First-principles data

At the transition-state theory on optB88-vdW//r2SCAN+rVV10 level, the reaction RuO4 → RuO3* + O* at a full inhibitor layer of (dimethylamino)trimethylsilane (bound by SiMe3(NMe2) → SiC5H14N* + ½ H2; 1.9 per nm²) on Ru(0001) (clean surface) (1.57 nm² slab cell, gas phase at 10 Pa) (remark: not checked against measurements; from a constrained structure, not a true saddle; its electronic state is in doubt; the inhibitors move aside, over an unknown barrier; with estimated vibrations) shows a log10 of the net rate per site in s⁻¹ at 150 °C, ignoring competing reactions of 4.3, a log10 of the net rate per site in s⁻¹ at 250 °C, ignoring competing reactions of 4.3 and a log10 of the net rate per site in s⁻¹ at 350 °C, ignoring competing reactions of 4.2.
According to transition-state theory on optB88-vdW//r2SCAN+rVV10, the reaction HfCp(NMe2)3 → C11H22HfN3* + H* (by C-H scission; HfCp(NMe2)3 = (cyclopentadienyl)tris(dimethylamido)hafnium) at a full inhibitor layer of trichloro(propyl)silane (bound by Si(nPr)Cl3 → SiC3H7Cl2* + Cl*; 2.0 per nm²), less one molecule per cell, on Cu(111) (clean surface) (1.48 nm² slab cell, gas phase at 10 Pa) (remark: not checked against measurements; an unconfirmed saddle; assumes that the H is carried off; the inhibitors move aside, over an unknown barrier; with estimated vibrations) has a log10 of the net rate per site in s⁻¹ at 150 °C, ignoring competing reactions of 4.1, a log10 of the net rate per site in s⁻¹ at 250 °C, ignoring competing reactions of 4.1 and a log10 of the net rate per site in s⁻¹ at 350 °C, ignoring competing reactions of 4.0.
According to transition-state theory on rev-vdW-DF2//r2SCAN+rVV10, the reaction O-H* + HfCl4 → O-HfCl3* + HCl at a full inhibitor layer of 1,2,4-triazole (bound by triazole + OH* → C2H2N3* + H2O; 3.4 per nm²) on a-SiO2 (4.1 OH/nm²) (1.45 nm² slab cell, gas phase at 10 Pa) (remark: not checked against measurements; one patch of a glass that a learned potential made; the slab has a lower form; with estimated vibrations) has a log10 of the net rate per site in s⁻¹ at 150 °C, ignoring competing reactions of -15.3, a log10 of the net rate per site in s⁻¹ at 250 °C, ignoring competing reactions of -10.8 and a log10 of the net rate per site in s⁻¹ at 350 °C, ignoring competing reactions of -9.2.
According to transition-state theory on r2SCAN+rVV10, the reaction O-H* + HfCp(NMe2)3 → O-Hf(C5H5)(NMe2)2* + HNMe2 (HfCp(NMe2)3 = (cyclopentadienyl)tris(dimethylamido)hafnium) at a full inhibitor layer of butanoic acid (bound by nPrCOOH + OH* → C4H7O2* + H2O; 5.0 per nm²), less one molecule per cell, on a-HfO2 (6.7 OH/nm²) (1.19 nm² slab cell, gas phase at 10 Pa) (remark: not checked against measurements; a surface atom is drawn up, over an unknown barrier; an unconfirmed saddle; one patch of a glass that a learned potential made; with estimated vibrations) has a log10 of the net rate per site in s⁻¹ at 150 °C, ignoring competing reactions of -15.9, a log10 of the net rate per site in s⁻¹ at 250 °C, ignoring competing reactions of -13.8 and a log10 of the net rate per site in s⁻¹ at 350 °C, ignoring competing reactions of -12.3.
At the transition-state theory on rev-vdW-DF2//r2SCAN+rVV10 level, the reaction Si-H* + Si2Cl6 → Si-Si(SiCl3)Cl2* + HCl on dimerized Si(100)-(2×1) surface saturated with one H atom per dimer atom (1.18 nm² slab cell, gas phase at 10 Pa) (remark: this method missed its lab check on sticking probabilities; with estimated vibrations) shows a log10 of the net rate per site in s⁻¹ at 150 °C, ignoring competing reactions of -16.1, a log10 of the net rate per site in s⁻¹ at 250 °C, ignoring competing reactions of -13.1, a log10 of the net rate per site in s⁻¹ at 350 °C, ignoring competing reactions of -11.1 and a log10 of the net rate per site in s⁻¹ at 450 °C, ignoring competing reactions of -9.6.
According to transition-state theory on rev-vdW-DF2//r2SCAN+rVV10, the reaction benzaldehyde → C7H5O* + H* (by C-H scission) on Mo(110) (clean surface) (1.12 nm² slab cell, gas phase at 10 Pa) (remark: this method missed its lab check on sticking probabilities; assumes that the H is carried off) has a log10 of the net rate per site in s⁻¹ at 150 °C, ignoring competing reactions of 4.4, a log10 of the net rate per site in s⁻¹ at 250 °C, ignoring competing reactions of 4.3, a log10 of the net rate per site in s⁻¹ at 350 °C, ignoring competing reactions of 4.3 and a log10 of the net rate per site in s⁻¹ at 450 °C, ignoring competing reactions of 4.3.
According to transition-state theory on optB88-vdW//r2SCAN+rVV10, the reaction [C6H5N]H* + MoO2Br2 → [C6H5N]MoO2Br* + HBr at a full inhibitor layer of aniline (bound by aniline + OH* → C6H6N* + H2O; 4.5 per nm²), less one molecule per cell, on a-Al2O3 (7.2 OH/nm²) (1.11 nm² slab cell, gas phase at 10 Pa) (remark: not checked against measurements; one patch of a glass that a learned potential made; the slab has a lower form; with estimated vibrations) has a log10 of the net rate per site in s⁻¹ at 250 °C, ignoring competing reactions of -3.6, a log10 of the net rate per site in s⁻¹ at 400 °C, ignoring competing reactions of -3.0 and a log10 of the net rate per site in s⁻¹ at 550 °C, ignoring competing reactions of -2.6.
According to transition-state theory on rev-vdW-DF2//r2SCAN+rVV10, the reaction C6H6 → C6H5* + H* (by C-H scission, with the H going to the surface's N) on bare TiN(100) (1.16 nm² cell, gas at 10 Pa) (remark: this method missed its lab check on sticking probabilities; its electronic state is in doubt; the product can fall back, so it assumes a further step that takes 1 s; with estimated vibrations) has a log10 of the net rate per site in s⁻¹ at 150 °C, ignoring competing reactions of -19.8, a log10 of the net rate per site in s⁻¹ at 250 °C, ignoring competing reactions of -18.2, a log10 of the net rate per site in s⁻¹ at 350 °C, ignoring competing reactions of -17.0 and a log10 of the net rate per site in s⁻¹ at 450 °C, ignoring competing reactions of -16.2.
According to transition-state theory on r2SCAN+rVV10, the reaction Mo(NtBu)2(NMe2)2 → Mo(NtBu)(NMe2)2* + NtBu* (Mo(NtBu)2(NMe2)2 = bis(tert-butylimido)bis(dimethylamido)molybdenum) at a full inhibitor layer of trimethoxy(propyl)silane (bound by Si(nPr)(OMe)3 → SiC5H13O2* + CH2O* + ½ H2; 2.0 per nm²), less one molecule per cell, on W(110) (clean surface) (1.48 nm² slab cell, gas phase at 10 Pa) (remark: not checked against measurements; a higher saddle may lie on the way; the product can fall back, so it assumes a further step that takes 1 s; the reference layer relaxed to a lower form; with estimated vibrations) has a log10 of the net rate per site in s⁻¹ at 150 °C, ignoring competing reactions of -8.8, a log10 of the net rate per site in s⁻¹ at 250 °C, ignoring competing reactions of -5.0 and a log10 of the net rate per site in s⁻¹ at 350 °C, ignoring competing reactions of -6.5.
At the transition-state theory on r2SCAN+rVV10 level, the reaction Hf(NMe2)4 → Hf(NMe2)3* + NMe2* (Hf(NMe2)4 = tetrakis(dimethylamido)hafnium) at a full inhibitor layer of aniline (bound by aniline → C6H6N* + ½ H2; 4.3 per nm²) on bare NiAl(110) (0.92 nm² cell, gas at 10 Pa) (remark: not checked against measurements; from a constrained structure, not a true saddle; its electronic state is in doubt; the final products' energy is unknown; the inhibitors move aside, over an unknown barrier; with estimated vibrations) shows a log10 of the net rate per site in s⁻¹ at 150 °C, ignoring competing reactions of -53.6, a log10 of the net rate per site in s⁻¹ at 250 °C, ignoring competing reactions of -44.6 and a log10 of the net rate per site in s⁻¹ at 350 °C, ignoring competing reactions of -38.5.
According to transition-state theory on HSE06-D3(BJ)//r2SCAN+rVV10, the reaction Hacac → acac* + H* (by O-H scission; Hacac = acetylacetone (enol)) on amorphous Ta2O5 with 4.7 OH per nm² (1.27 nm² cell, gas at 10 Pa) (remark: r2SCAN+rVV10 missed its lab check on sticking probabilities; one patch of a glass that a learned potential made; the product can fall back, so it assumes a further step that takes 1 s; the product is barely a minimum; the slab has a lower form; with estimated vibrations) has a log10 of the net rate per site in s⁻¹ at 150 °C, ignoring competing reactions of -4.1, a log10 of the net rate per site in s⁻¹ at 250 °C, ignoring competing reactions of -4.9, a log10 of the net rate per site in s⁻¹ at 350 °C, ignoring competing reactions of -6.6 and a log10 of the net rate per site in s⁻¹ at 450 °C, ignoring competing reactions of -7.7.
At the transition-state theory on r2SCAN+rVV10 level, the reaction N-H* + RuCp2 → N-Ru(C5H5)* + CpH (RuCp2 = bis(cyclopentadienyl)ruthenium) at a full inhibitor layer of acetic acid (bound by AcOH + NH2* → C2H3O2* + NH3; 4.3 per nm²), less one molecule per cell, on amorphous Si3N4 with 4.3 NH2 and 4.3 NH per nm² (1.16 nm² cell, gas at 10 Pa) (remark: not checked against measurements; its edge-sharing tetrahedra may be unusually reactive; one patch of a glass that a learned potential made; the slab has a lower form; with estimated vibrations) shows a log10 of the net rate per site in s⁻¹ at 150 °C, ignoring competing reactions of -30.4, a log10 of the net rate per site in s⁻¹ at 250 °C, ignoring competing reactions of -24.7 and a log10 of the net rate per site in s⁻¹ at 350 °C, ignoring competing reactions of -20.8.
At the transition-state theory on HSE06-D3(BJ)//r2SCAN+rVV10 level, the reaction Mo(CO)6 → Mo(CO)5* + CO on a-Si2N2O (NH2: 1.7 nm⁻², OH: 3.4 nm⁻², NH: 3.4 nm⁻²) (1.18 nm² slab cell, gas phase at 10 Pa) (remark: r2SCAN+rVV10 missed its lab check on sticking probabilities; its edge-sharing tetrahedra may be unusually reactive; one patch of a glass that a learned potential made; the slab has a lower form) shows a log10 of the net rate per site in s⁻¹ at 150 °C, ignoring competing reactions of -6.9, a log10 of the net rate per site in s⁻¹ at 250 °C, ignoring competing reactions of -5.6, a log10 of the net rate per site in s⁻¹ at 350 °C, ignoring competing reactions of -4.7 and a log10 of the net rate per site in s⁻¹ at 450 °C, ignoring competing reactions of -4.0.
According to transition-state theory on rev-vdW-DF2//r2SCAN+rVV10, the reaction SiMe2(NMe2)2 → SiC6H18N2(H)* (in which the surface's O-H bond parts, with what it took from the surface in brackets; SiMe2(NMe2)2 = bis(dimethylamino)dimethylsilane) on amorphous MoO3 with 4.1 OH per nm² (a model of molybdenum's native oxide) (1.46 nm² cell, gas at 10 Pa) (remark: this method missed its lab check on sticking probabilities; an electron probably moves on adsorption; no saddle was found; one patch of a glass that a learned potential made; the adsorbed molecule is an ion; the product can fall back, so it assumes a further step that takes 1 s) has a log10 of the net rate per site in s⁻¹ at 150 °C, ignoring competing reactions of 2.7, a log10 of the net rate per site in s⁻¹ at 250 °C, ignoring competing reactions of -0.6, a log10 of the net rate per site in s⁻¹ at 350 °C, ignoring competing reactions of -2.9 and a log10 of the net rate per site in s⁻¹ at 450 °C, ignoring competing reactions of -4.5.
According to transition-state theory on rev-vdW-DF2//r2SCAN+rVV10, the reaction O-H* + Ru(EtCp)2 → O-Ru(EtCp)* + EtCpH (Ru(EtCp)2 = bis(ethylcyclopentadienyl)ruthenium) on hydroxylated monoclinic ZrO2 (-111) surface with a bridging OH density of 4.5 nm⁻² (1.33 nm² slab cell, gas phase at 10 Pa) (remark: this method missed its lab check on sticking probabilities; an upper limit) has a log10 of the net rate per site in s⁻¹ at 150 °C, ignoring competing reactions of -12.7, a log10 of the net rate per site in s⁻¹ at 250 °C, ignoring competing reactions of -10.6, a log10 of the net rate per site in s⁻¹ at 350 °C, ignoring competing reactions of -9.2 and a log10 of the net rate per site in s⁻¹ at 450 °C, ignoring competing reactions of -8.2.
According to transition-state theory on HSE06-D3(BJ)//r2SCAN+rVV10, the reaction O-H* + HfCl4 → O-HfCl3* + HCl on model native oxide of Cu: Cu2O(100), bridging OH coverage 5.6 per nm² (1.43 nm² slab cell, gas phase at 10 Pa) (remark: r2SCAN+rVV10 missed its lab check on sticking probabilities; with estimated vibrations) has a log10 of the net rate per site in s⁻¹ at 150 °C, ignoring competing reactions of 2.1, a log10 of the net rate per site in s⁻¹ at 250 °C, ignoring competing reactions of 3.9, a log10 of the net rate per site in s⁻¹ at 350 °C, ignoring competing reactions of 4.1 and a log10 of the net rate per site in s⁻¹ at 450 °C, ignoring competing reactions of 4.0.
At the transition-state theory on rev-vdW-DF2//r2SCAN+rVV10 level, the reaction Ru(tmm)(CO)3 → Ru(tmm)(CO)2* + CO* (Ru(tmm)(CO)3 = tricarbonyl(trimethylenemethane)ruthenium) at a full inhibitor layer of (dimethylamino)trimethylsilane (bound by SiMe3(NMe2) → SiC5H14N* + ½ H2; 1.8 per nm²) on Pt(111) (clean surface) (1.67 nm² slab cell, gas phase at 10 Pa) (remark: not checked against measurements; from a constrained structure, not a true saddle; the inhibitors move aside, over an unknown barrier; the top may be a constrained point on the way into the layer; with estimated vibrations) shows a log10 of the net rate per site in s⁻¹ at 150 °C, ignoring competing reactions of -10.4, a log10 of the net rate per site in s⁻¹ at 250 °C, ignoring competing reactions of -8.7 and a log10 of the net rate per site in s⁻¹ at 350 °C, ignoring competing reactions of -7.6.
According to transition-state theory on HSE06-D3(BJ)//r2SCAN+rVV10, the reaction OH* + H2 → H* + H2O on model native oxide of W: a-WO3, 4.1 OH nm⁻² (1.46 nm² slab cell, gas phase at 10 Pa) (remark: r2SCAN+rVV10 missed its lab check on barriers; an upper limit; from a constrained structure, not a true saddle; one patch of a glass that a learned potential made; with estimated vibrations) has a log10 of the net rate per site in s⁻¹ at 150 °C, ignoring competing reactions of -14.8, a log10 of the net rate per site in s⁻¹ at 250 °C, ignoring competing reactions of -11.2, a log10 of the net rate per site in s⁻¹ at 350 °C, ignoring competing reactions of -8.8 and a log10 of the net rate per site in s⁻¹ at 450 °C, ignoring competing reactions of -7.0.